Simulation summary

Formula, Space group, Case, observed, Theory, Remark, Result
the gas-phase dissociative ionization e⁻ + CuF(vtms) → Cu(vtms) + F⁺ + 2 e⁻, -, vtms: vinyltrimethylsilane, -, PBE0-D3(BJ)//ωB97X-D3(BJ), not checked against measurements, thermodynamic threshold energy at 0 K 23.03 eV
vaporization of solid Os₃(CO)₁₂ to Os₃(CO)₁₂(g), -, "P21/c phase, molecular solid, 4 formula units in each primitive cell", -, r2SCAN-D4//rev-vdW-DF2, the same calculation in rev-vdW-DF2 missed its lab check on differences between like compounds, sublimation energy excluding zero-point and thermal contributions 125.8 kJ/mol; molar enthalpy of sublimation at T = 298 K 120.0 kJ/mol; static sublimation energy (D4 dispersion term only) 83.0 kJ/mol
melt-quenched amorphous InGaZnO₄ (quench rate 270 K/ps), -, "O atom (bonded to 3 In; 3.79 Å from the defect) at an O vacancy holding one H (charge +1; as H on metal; the missing O was bonded to 2 In and 1 Ga; nearest metals Ga at 1.9 Å, In at 2.3 Å, In at 2.6 Å, Zn at 2.8 Å and In at 3.1 Å)", -, DFT (r2SCAN), "not checked against measurements; a learned potential made the glass; without the cell's charged background, about 0.2 eV higher per unit of positive charge; with the core hole its sign may differ", "initial-state O 1s core-level binding energy shift relative to the O average in the defect-free film -0.24 eV; ΔEB(O 1s, initial state) with respect to the same site in the defect-free cell 0.23 eV"
"SiMe3Cl adsorbed on bare NiSi(010), in the setting Pnma, whose b is the shortest axis", -, "molecular adsorption, coverage 0.89 nm⁻²", -, r2SCAN+rVV10, "not checked against measurements; the thin slab distorts; the surface is metastable, as it has a lower form; at best metastable, as a reacted form is lower in r2SCAN+rVV10", "electronic adsorption energy ΔE_ads, exothermic negative -0.70 eV"
isolated neutral Pd–Sn diatomic system, -, "lowest-energy state found, with respect to the isolated atoms", -, scalar-relativistic CCSD(T), not checked against measurements, potential energy of interaction with the atoms 1.3 Å apart 69.76 eV; potential energy of interaction with the atoms 1.4 Å apart 43.92 eV; potential energy of interaction with the atoms 1.5 Å apart 26.99 eV; potential energy of interaction with the atoms 1.6 Å apart 15.84 eV; potential energy of interaction with the atoms 1.8 Å apart 4.014 eV; potential energy of interaction with the atoms 2 Å apart -0.725 eV
amorphous In-Zn oxide (In:Zn = 1:3), -, "O atom (neighbours Zn at 1.98 Å (which has 3 O), Zn at 1.98 Å (4 O), Zn at 2.00 Å (4 O), In at 2.13 Å (6 O); 3.24 Å from the defect) at interstitial H (charge -1; as H on metal; nearest metals Zn at 1.6 Å, Zn at 1.7 Å, Zn at 2.6 Å, Zn at 2.6 Å and Zn at 2.8 Å)", -, HSE06 ΔSCF on r2SCAN geometries, "not checked against measurements; a learned potential made the glass; usually not the lowest form at this charge; includes a lasting rearrangement of the glass; without the cell's charged background, about 0.2 eV higher per unit of positive charge", oxygen 1s core-level binding energy minus its mean value in the film without defects 0.59 eV
m-HfO₂, -, "Ni incorporated on the Hf sublattice, total spin moment of 2 μB in the 0 charge state and 1 μB in the -1 charge state", -, HISS, the spin is unsure, mass-weighted lattice relaxation ΔQ between the 0 and -1 charge states 3.59 amu^½ Å; largest single-atom relaxation between charge states 0 and -1 0.18 Å
hydroxylated (0001) surface of α-quartz SiO₂ with 9.7 geminal Si-OH groups per nm², -, "etch step (*O)Si(OH)3 + H2O(g) + H2O(g) → *OH + H2O(g) + Si(OH)4(g) (H2O breaking the last Si-O back bond, with a second H2O as the proton's relay; once the site has reacted with 1 H2O), cell area 1.44 nm²", -, r2SCAN+rVV10, charges from the smooth valence density, Bader charge on the reacting Si in the TS 3.22 e
Si, -, As at a substitutional site, "Si (Fd-3m): defect level below the conduction band = 0.054 eV (for As, donor, shallow)", r2SCAN with HSE06 band edges + a hydrogenic model with r2SCAN's band mass, this method missed its lab check, transition level ε(+1/0) measured from the VBM 1.11 eV; transition level ε(+1/0) measured down from the CBM 0.03 eV
"three-coordinated Si defect (2 × Si, 1 × O neighbors) near the interface of Si(001) with a SiO₂/HfO₂ stack, SiO₂ next to the Si", -, "0.6 Å into the Si from interface 1, the upper (001) face of Si against SiO2, total charge 0, reaction: Si-H → H in one of that atom's back bonds", -, DFT (r2SCAN), one path at one site in one model; the end is hardly a minimum; the same calculation in HSE06 missed its lab check, barrier height for the reverse reaction 0.00 eV; energy of reaction (final minus initial state) 2.12 eV
saddle point for the gas-phase SiHCl₃ + Si₂H₆ → SiH₃SiCl₃ + SiH₄ silylation reaction, -, on the singlet potential energy surface, -, ωB97X-D3(BJ), -, Si···H separation in the nascent bond 1.72 Å; MBO of the forming Si–H bond 0.35
VN, P-6m2, "neutral N vacancy, removed N referred to the pure element", -, r2SCAN+rVV10 on rescaled r2SCAN geometries, not checked against measurements, formation energy 4.1 eV
La on the Hf sublattice paired with a missing O atom at the 180° ferroelectric domain wall on (010) in polar orthorhombic (Pca2₁) HfO₂, -, "Pbca-type DW (tetragonal-mode reversal, no polar-layer shift), charge state +1, complex at (0, 0, 0) and (0.25, -0.25, -0.25) of the nonpolar parent, 3-coordinate O site, 53 Å² of DW per complex, DW migration with O crossing the cation plane", -, LDA on r2SCAN+rVV10 geometries, not checked against measurements, pristine-wall migration barrier for the same area of wall 0.840 eV
Ru(hfac)(CO)2 adsorbed on Ru(0001), -, hfac: hexafluoroacetylacetonate, -, rev-vdW-DF2, -, longest C-C bond length in the adsorbate 1.53 Å; max. C-F bond length (adsorbate) 1.37 Å
AlMe2Cl adsorbate on pristine MgO(100), -, "molecular adsorption, coverage 0.71 nm⁻²", -, RPBE-D3//r2SCAN+rVV10, not checked against measurements, "adsorption energy relative to half a free dimethylaluminum chloride molecule, [AlMe2Cl]2 -1.62 eV"
neutral Si–O bond hydrolysis in Si(OH)₃–OSiH₃ (SiO₂ cluster model) in water, -, "1 further explicit water, in pure water, associative path", -, PBE0-D3(BJ)/SMD//B3LYP-D4, this method missed its lab check; the change with temperature is unreliable, "log₁₀(k_TST/s⁻¹) per bond (pure H₂O, 80 °C) -4.7; log₁₀(k_TST/s⁻¹) per bond (pure H₂O, 160 °C) -3.1"
bulk SiGe (F-43m) in which 3.12% of the silicon sites are occupied by lead (impurity density 7.3×10²⁰ cm⁻³), -, "neutral dopants periodically arranged in the ordered alloy, cell fixed to the undoped r2SCAN one, site point group -43m", -, DFT (r2SCAN), not checked against measurements, average Pb nearest-neighbor distance 2.614 Å; off-site displacement of the lead atom 0.00 Å; mean undoped-host bond length at the substitution site 2.402 Å
Si•(O₂Si) dangling bond near the Si(110)/SiO₂ boundary, -, "1.4 Å into the amorphous SiO2 from interface 1, total charge 0, reaction: Si• + NH3 → Si-NH2 + H", -, DFT (r2SCAN), "one path at one site in one model; the released atom ends up bonded, not free; an end point may not be fully relaxed; more than one step, with one saddle converged; the path dips below its end; only H's modes are counted; not checked against measurements", "zero-point energy correction to the forward activation energy, with hydrogen -0.036 eV; ZPE(TS) − ZPE(initial state), D isotope -0.025 eV; ZPE(transition state) − ZPE(final state) for hydrogen 0.131 eV; zero-point vibrational energy correction to the reverse activation barrier, deuterium isotope 0.092 eV; reaction-energy shift from zero-point motion for ¹H -0.166 eV; zero-point vibrational energy (ZPVE) correction to the energy of reaction, deuterium case -0.118 eV"
(111) γ-surface point halfway along 1/6[112̄] in a random fcc Au₀.₉₁₇Pt₀.₀₈₃ alloy, -, in the absence of segregation, -, PBEsol on r2SCAN geometries, not checked against measurements, generalized stacking fault energy (GSFE) 108 mJ/m²
Cu(100)-supported Mo5 cluster, -, "most stable configuration found, no reaction with the surface", -, RPBE, the same calculation in r2SCAN+rVV10 missed its lab check; rests on an intact structure that is metastable against reacting with the surface, "energy per atom to break the cluster up completely into isolated adatoms on the surface 1.79 eV; energy to remove one atom from the cluster as an isolated adatom 1.65 eV; ΔE per atom relative to bulk metal 1.68 eV; per-atom atomization energy of the supported cluster, to free atoms and the bare surface 3.97 eV; energy to split into supported clusters of 3 and 2 atoms 1.66 eV"
AlCpI2 adsorbed on Al-terminated Al3Ti(110), -, -, -, r2SCAN+rVV10//rev-vdW-DF2, "the same calculation in rev-vdW-DF2 missed its lab check on binding energies; some starts fell apart, so it may be short-lived", "harmonic-oscillator adsorption free energy at 10 Pa, 200 °C -0.97 eV; harmonic-oscillator adsorption free energy at 10 Pa, 300 °C -0.69 eV; harmonic-oscillator adsorption free energy at 10 Pa, 400 °C -0.42 eV"
"SiMe4 adsorbed on hydroxylated α-Al2O3(0001), with 15.3 bridging OH per nm²", -, "molecular adsorption, coverage 0.73 nm⁻²", -, r2SCAN+rVV10, -, shortest nonbonded H···H distance between adsorbate and surface 2.00 Å
rhombohedral LaAlO3, R-3c, C on Al's site, -, DD-RSH-CAM, -, "C–O nearest-neighbour bond length for charge +1 1.27 Å; Δr(C) from the lattice site, q = +1 0.95 Å; C–O nearest-neighbour bond length for charge 0 1.36 Å; Δr(C) from the lattice site, q = 0 0.77 Å; C–O nearest-neighbour bond length for charge -1 1.29 Å; Δr(C) from the lattice site, q = -1 1.55 Å"
isolated neutral Co–Ir diatomic system, -, most stable electronic state found within the spin-unrestricted approach, -, scalar-relativistic Hartree-Fock, unlike r2SCAN's, twice the total spin projection (2S_z) at 1.4 Å 4; twice the total spin projection (2S_z) at 1.6 Å 6; twice the total spin projection (2S_z) at 1.8 Å 6